formula, space group, case, functional, remark, result
Ge4Si7Sn, P3m1, "Sn(i)[0], periodic cell with 36 atoms", mBEEF, -, calculated HOMO-LUMO gap 0.000 eV
Hf2TiVO8, Pmmm, "neutral O vacancy (next to 1 Hf and 2 Ti), 36-atom cell", HSE12s, -, calculated HOMO-LUMO gap 0.730 eV; total magnetization of the cell 5 Bohr magnetons; maximum site-projected spin moment 1.645 Bohr magnetons
VIn7Se8 (vanadium indium selenide), P-6m2, closely spaced dopants, r2SCAN0, -, calculated HOMO-LUMO gap 1.750 eV
TiS2 (titanium disulfide), I4_1/amd, "In(Ti), 1 out of 8", GGA-PBEsol, -, calculated HOMO-LUMO gap 0.000 eV
Al6Ge5 (aluminum germanide), R-3c, "Se(Ge) (4-fold site), 1 out of 30", DFT-LDA, -, calculated HOMO-LUMO gap 0.000 eV
hexagonal tungsten disilicide, -, "Pd(W), 1 out of 9", GGA-PBEsol, -, calculated HOMO-LUMO gap 0.000 eV
AgCuGeHgSe4, I-4, "Ga(Hg), 1 out of 4", HSE06 hybrid DFT, -, calculated HOMO-LUMO gap 0.000 eV
Ba3SiO, Imma, "P substituting for O, 1 in 6", GGA-PBEsol, -, calculated HOMO-LUMO gap 0.000 eV
CsGaBiH (cesium gallium bismuth hydride), P3m1, "H(i)[0], periodic cell with 36 atoms", HSE06 hybrid DFT, -, calculated HOMO-LUMO gap 0.000 eV
ZnO (zinc oxide), P3m1, "Ag(Zn) (site 6 of 6), Ag doping level: 16.7%", PBEsol+SOC, -, calculated HOMO-LUMO gap 0.000 eV
molybdenum trioxide-II, P2_1/m, "Lu(Mo), 1 out of 8", optB86b-vdW, -, calculated HOMO-LUMO gap 0.503 eV
PbS2 (lead(IV) sulfide), Pa-3, "In(Pb), 1 out of 16", GGA-PBEsol, -, calculated HOMO-LUMO gap 0.000 eV
AgNCO, P21/m, "Co substituting for Ag, 1 in 8", N12, -, calculated HOMO-LUMO gap 0.687 eV
BaBr2F8 (barium tetrafluorobromate), I-4, "Va(F)[0] (site 3 of 4), periodic cell with 44 atoms", HSE06 hybrid DFT, -, calculated HOMO-LUMO gap 2.760 eV; total magnetization of the cell 1 Bohr magnetons; maximum site-projected spin moment 0.323 Bohr magnetons
ordered GaP0.75Sb0.25, Amm2, "Ge(P) (site 1 of 2), Ge doping level: 16.7%", r2SCAN+D3(BJ)-ATM, -, calculated HOMO-LUMO gap 0.000 eV
HfRh3B (hafnium rhodium boride), Pm-3m, -, r2SCAN-L, -, calculated HOMO-LUMO gap 0.000 eV
AsCdPSn, P1, "Bi(P), 1 out of 10", MS1, -, calculated HOMO-LUMO gap 0.059 eV
chalcopyrite-type CuN2P, -, "Se(N), 1 out of 20", r2SCAN+rVV10, -, calculated HOMO-LUMO gap 0.278 eV
ordered Sn0.8Ge0.2S0.2Se1.8, P1, "S(i)[0], periodic cell with 30 atoms", HSE06+D3(BJ), -, calculated HOMO-LUMO gap 0.000 eV
GeS2Se4Sn2, P3m1, "F(i)[0], periodic cell with 36 atoms", optB86b-vdW, -, calculated HOMO-LUMO gap 0.000 eV
chalcopyrite-type zinc silicon phosphide, -, "W(Si), 1 out of 8", PBE0, "doubtful: the moment doesn't fit the electron count, so bands are partly filled on this k-mesh", calculated HOMO-LUMO gap 0.000 eV; total magnetization of the cell 1.5 Bohr magnetons; maximum site-projected spin moment 1.040 Bohr magnetons
wurtzite indium antimonide, -, -, WC, -, calculated HOMO-LUMO gap 0.000 eV
Sc3AlN4, P2/m, -, GGA-PBEsol, -, calculated HOMO-LUMO gap 0.128 eV
dolomite-type B2BaO6Sn, -, "vanadium atom occupying a Sn lattice site, 1 out of 4", HSE06 hybrid DFT, -, calculated HOMO-LUMO gap 3.109 eV; total magnetization of the cell 1 Bohr magnetons; maximum site-projected spin moment 0.988 Bohr magnetons